DFT results

| Formula | Space group | System | Functional | Remark | Result | experiment |
|---|---|---|---|---|---|---|
| Ag1 Cl4 Cu2 | P4̄2m, no. 111 | at 4 gigapascals | r2SCAN-L | doubtful: the average over energy may be far from the value at the Fermi level itself, and can even change the other way | near-Fermi-level density of states (DOS, window half-width ≈ 0.2 eV) 1.025 states/eV per atom | - |
| Al1 Ba2 Pb1 | R3m, no. 160 | - | r2SCAN+D3(BJ) | - | near-Fermi-level density of states (DOS, window half-width ≈ 0.2 eV) 0.691 states/eV per atom; mean Fermi speed 3.608 10⁵ m/s | - |
| Hf4Ru3Co | Pmmm | - | DFT (LDA) | - | near-Fermi-level density of states (DOS, window half-width ≈ 0.2 eV) 0.600 states/eV per atom; maximum atom-resolved spin moment 0.000 Bohr magnetons | - |
| Al1 Co1 Fe1 | I4mm, no. 107 | - | BEEF-vdW | - | near-Fermi-level density of states (DOS, window half-width ≈ 0.2 eV) 0.660 states/eV per atom; mean Fermi speed 3.480 10⁵ m/s; spin polarization around the Fermi energy -35.14 %; maximum atom-resolved spin moment 2.300 Bohr magnetons | - |
| TbPtC2 | Amm2 | +1% uniaxial strain along [100] | DFT-PBEsol | - | near-Fermi-level density of states (DOS, window half-width ≈ 0.2 eV) 1.920 states/eV per atom; mean Fermi speed 0.678 10⁵ m/s; spin polarization around the Fermi energy -89.88 %; maximum atom-resolved spin moment 5.740 Bohr magnetons; energy relative to the unstrained structure 0.719 meV atom⁻¹; uniaxial tensile stress (negative in compression) 1.480 GPa | - |
| Ge1 N1 V3 | Cmcm, no. 63 | - | WC | - | near-Fermi-level density of states (DOS, window half-width ≈ 0.2 eV) 0.766 states/eV per atom | - |
| Sn1 Ta1 Ti2 | P4₂/mmc, no. 131 | - | optB88-vdW | - | near-Fermi-level density of states (DOS, window half-width ≈ 0.2 eV) 1.662 states/eV per atom | - |
| Al3 Rh1 | P6₃/mmc, no. 194 | - | DFT-HSE06 | - | near-Fermi-level density of states (DOS, window half-width ≈ 0.2 eV) 0.143 states/eV per atom | - |
| N4 Nb1 Ti4 | I4/m, no. 87 | - | DFT-r2SCAN | - | near-Fermi-level density of states (DOS, window half-width ≈ 0.2 eV) 0.444 states/eV per atom; modulus of rigidity (Hill average) 155.0 GPa; VRH Young's modulus 388.7 GPa; elastic modulus C11 510.2 GPa; elastic modulus C12 154.4 GPa; elastic modulus C13 145.5 GPa | - |
| Hf3S4SeTe | P3m1 | -0.8% biaxial strain in the (0001) plane | DFT (LDA) | - | near-Fermi-level density of states (DOS, window half-width ≈ 0.2 eV) 0.203 states/eV per atom | - |
| Co2 Ge4 Hf3 | C2/m, no. 12 | - | DFT-PBEsol | - | near-Fermi-level density of states (DOS, window half-width ≈ 0.2 eV) 0.591 states/eV per atom | - |
| Ti2Co3NiSi4 | C222 | - | DFT-PBEsol | - | near-Fermi-level density of states (DOS, window half-width ≈ 0.2 eV) 0.653 states/eV per atom; modulus of rigidity (Hill average) 89.49 GPa; VRH Young's modulus 232.4 GPa; Poisson's ratio (Hill) 0.298; longitudinal sound velocity vl (polycrystalline) 7.266 km s⁻¹; vt (polycrystal) 3.895 km s⁻¹ | - |
| Co4 Fe2 Mn1 Ni2 | P3m1, no. 156 | - | DFT-PBEsol | doubtful | near-Fermi-level density of states (DOS, window half-width ≈ 0.2 eV) 1.367 states/eV per atom; spin polarization around the Fermi energy -32.38 %; modulus of rigidity (Hill average) 94.52 GPa; VRH Young's modulus 246.7 GPa; elastic modulus C11 375.1 GPa; elastic modulus C12 162.0 GPa | - |
| Li7 Rh1 | Fm3̄m, no. 225 | [001]–[110] shear strain: +1.12% | optB88-vdW | - | near-Fermi-level density of states (DOS, window half-width ≈ 0.2 eV) 0.393 states/eV per atom; energy relative to the unstrained structure 0.155 meV atom⁻¹; shear stress τ 0.275 GPa | - |
| Co1 Ga4 Mn3 | P4/mmm, no. 123 | (110) in-plane biaxial strain of +1% | DFT-PBEsol | - | near-Fermi-level density of states (DOS, window half-width ≈ 0.2 eV) 0.442 states/eV per atom; spin polarization around the Fermi energy -20.27 %; maximum atom-resolved spin moment 2.401 Bohr magnetons; energy relative to the unstrained structure 1.677 meV atom⁻¹; average in-plane stress (tensile positive) 2.185 GPa | - |
| Co2 Ta3 V1 | Fmm2, no. 42 | uniaxial strain ε = +0.5% along [001] | optPBE-vdW | - | near-Fermi-level density of states (DOS, window half-width ≈ 0.2 eV) 0.956 states/eV per atom; energy relative to the unstrained structure 0.191 meV atom⁻¹; uniaxial tensile stress (negative in compression) 0.863 GPa | - |
| Ti3AuIn2 | P4/mmm | -1.5% biaxial strain in the (001) plane | DFT (LDA) | - | near-Fermi-level density of states (DOS, window half-width ≈ 0.2 eV) 0.996 states/eV per atom | - |
| Nb2 Ni1 Pt1 | P2/m, no. 10 | (001) in-plane biaxial strain of -0.75% | DFT (LDA) | - | near-Fermi-level density of states (DOS, window half-width ≈ 0.2 eV) 0.971 states/eV per atom | - |
| Al1 Ti1 Zn1 | P6₃/mmc, no. 194 | - | DFT-HSE06 | - | near-Fermi-level density of states (DOS, window half-width ≈ 0.2 eV) 0.387 states/eV per atom; modulus of rigidity (Hill average) 88.27 GPa; VRH Young's modulus 211.6 GPa; elastic modulus C11 234.4 GPa; elastic modulus C12 69.14 GPa; elastic modulus C13 56.79 GPa | - |
| Ir2 Sn1 U2 | P4/mbm, no. 127 | - | DFT-HSE06 | - | near-Fermi-level density of states (DOS, window half-width ≈ 0.2 eV) 0.534 states/eV per atom; spin polarization around the Fermi energy 22.22 %; maximum atom-resolved spin moment 1.885 Bohr magnetons | - |
| S4 Sc5 Sn1 | I4/m, no. 87 | - | OFR2 | - | near-Fermi-level density of states (DOS, window half-width ≈ 0.2 eV) 0.470 states/eV per atom | - |
| Ag1 Se2 Sm1 | R3̄m, no. 166 | using the NaSmSe₂ cell parameters | DFT-PBEsol | - | near-Fermi-level density of states (DOS, window half-width ≈ 0.2 eV) 2.550 states/eV per atom; mean Fermi speed 0.564 10⁵ m/s; spin polarization around the Fermi energy 94.96 %; maximum atom-resolved spin moment 5.277 Bohr magnetons | - |
| Hf1 Mn2 Nb1 | P4/mmm, no. 123 | - | DFT (LDA) | - | near-Fermi-level density of states (DOS, window half-width ≈ 0.2 eV) 0.860 states/eV per atom; mean Fermi speed 3.458 10⁵ m/s; maximum atom-resolved spin moment 0.000 Bohr magnetons | - |
| Mg2RhAl3 | R-3m | at 5 GPa | HSE03 | - | near-Fermi-level density of states (DOS, window half-width ≈ 0.2 eV) 0.277 states/eV per atom | - |
| Ag1 In1 S2 | P3m1, no. 156 | using the AgInSe₂ cell parameters | DFT-r2SCAN | doubtful: the average over energy may be far from the value at the Fermi level itself, and can even change the other way | near-Fermi-level density of states (DOS, window half-width ≈ 0.2 eV) 0.186 states/eV per atom | - |
| NbVB6 | Cm | on the lattice of MnVB6 | DFT-HSE06 | - | near-Fermi-level density of states (DOS, window half-width ≈ 0.2 eV) 0.111 states/eV per atom | - |
| Cu2Se3 | R-3m | - | DFT-r2SCAN | - | near-Fermi-level density of states (DOS, window half-width ≈ 0.2 eV) 0.552 states/eV per atom | - |
| Pt3In | I4/mmm | +1.6% uniaxial strain along [110] | DFT-HSE06 | - | near-Fermi-level density of states (DOS, window half-width ≈ 0.2 eV) 0.531 states/eV per atom; mean Fermi speed 5.090 10⁵ m/s; energy relative to the unstrained structure 0.980 meV atom⁻¹; uniaxial tensile stress (negative in compression) 1.059 GPa | - |
| Ag3 Ca4 Ge1 | R3̄m, no. 166 | uniaxial strain ε = -0.8% along [112̄0] | DFT-PBEsol | - | near-Fermi-level density of states (DOS, window half-width ≈ 0.2 eV) 0.424 states/eV per atom; energy relative to the unstrained structure 0.339 meV atom⁻¹; uniaxial tensile stress (negative in compression) -0.547 GPa | - |
| Ni1 Ta1 | Pnma, no. 62 | - | DFT-r2SCAN | - | near-Fermi-level density of states (DOS, window half-width ≈ 0.2 eV) 0.707 states/eV per atom | - |
| Mo4 Ti1 | C2/m, no. 12 | (010) in-plane biaxial strain of +3% | DFT-PBEsol | - | near-Fermi-level density of states (DOS, window half-width ≈ 0.2 eV) 0.625 states/eV per atom; energy relative to the unstrained structure 28.23 meV atom⁻¹; average in-plane stress (tensile positive) 9.688 GPa | - |
| Ge1 Mn3 | Pm3̄m, no. 221 | uniaxial strain ε = -3% along [001] | DFT-r2SCAN | - | near-Fermi-level density of states (DOS, window half-width ≈ 0.2 eV) 0.644 states/eV per atom; mean Fermi speed 2.480 10⁵ m/s; spin polarization around the Fermi energy -29.92 %; maximum atom-resolved spin moment 3.045 Bohr magnetons | unstrained Ge1 Mn3 (D0_19, P63/mmc): ordered moment 2.4 μB (for Mn, 77 K, composition Mn3.4Ge) |